With PBEsol, we obtain for rhombohedral Ir$_3$Te$_4$ (R-3m) (+1.6% isotropic strain within the (11-20) plane) a D(E) averaged from about 0.2 eV below to about 0.2 eV above E$_F$ of 0.862 states/eV per atom, an energy difference ΔE with respect to the unstrained lattice of 3.585 meV atom⁻¹ and a mean in-plane stress σ$_∥$ (positive = tensile) of 1.475 GPa.

With optB88-vdW, we obtain for a two-dimensional (2D) nanosheet of NbO$_2$ a work function φ of 5.79 eV.

Calculations on monoclinic CsPbH (P2$_1$/m) with PBEsol yield an elastic Debye temperature θ$_D$ of 99.36 K.

With LDA, we obtain for Hf4AlC2As (P-6m2) a V/N of 15.6 Å^3/atom.

Calculations on monoclinic Ca$_2$AuGe$_2$ (C2/m) with PBEsol yield a formation enthalpy of -0.73 eV atom⁻¹.

Calculations on monoclinic Ba$_2$Mg$_2$Sb$_3$ (C2/m) with rMS-RPBEl yield a theoretical min. direct gap of 0.476 eV.

With PBEsol, we obtain for trigonal V$_3$CrAl$_2$C$_2$ (P3m1) a D(E) averaged from about 0.2 eV below to about 0.2 eV above E$_F$ of 0.600 states/eV per atom.

With HSE06, we obtain for cubic Ni$_2$GeS$_4$ (Fd-3m) a V/N of 16.5 Å^3/atom.

Calculations on monoclinic LaYSi$_2$O$_7$ (C2) (C2 atomic arrangement with 100% mixed pairs) with HSE06 yield a theoretical E$_{gap}$ of 6.49 eV.

Calculations on rhombohedral Sc$_4$Ir$_3$ (R-3m) with PET-OMat-S (machine-learned potential) yield a polycrystalline shear modulus in the Voigt-Reuss-Hill approximation of 45.21 GPa, a Young's modulus (Voigt–Reuss–Hill average) of 121.3 GPa, an elastic tensor component C$_{11}$ of 189.5 GPa, an elastic tensor component C$_{12}$ of 95.87 GPa, an elastic tensor component C$_{13}$ of 102.8 GPa and an elastic tensor component C$_{33}$ of 166.0 GPa.

With HSE06+D3(BJ), we obtain for orthorhombic CH$_3$SiNO (Pnma) (at 4 gigapascals) a theoretical E$_{gap}$ of 6.81 eV.

With HSE06, we obtain for tetragonal K$_2$NiH$_4$ (I4/mmm) a theoretical min. direct gap of 3.137 eV.

With SOGGA, we obtain for orthorhombic Nd$_2$Co$_2$Al (Immm) (at 10 gigapascals) (remark: doubtful: the average over energy may be far from the value at the Fermi level itself, and can even change the other way) a D(E) averaged from about 0.2 eV below to about 0.2 eV above E$_F$ of 2.927 states/eV per atom.

With PBEsol+DMFT, we obtain for tetragonal CoCuIn (I4mm) (at 8 gigapascals) a highest long-lived on-site d-electron moment in the paramagnetic (PM) phase of 0.391 Bohr magnetons, a largest instantaneous d-electron local moment of 1.436 Bohr magnetons and a quasiparticle mass enhancement factor m*/m$_b$ of 1.628.

Calculations on Ag3AsO3 (R3c) with HSE06@PBE yield a theoretical E$_{gap}$ of 2.80 eV.

With LDA, we obtain for tetragonal ReNi$_4$ (I4/m) a formation enthalpy of -0.11 eV atom⁻¹.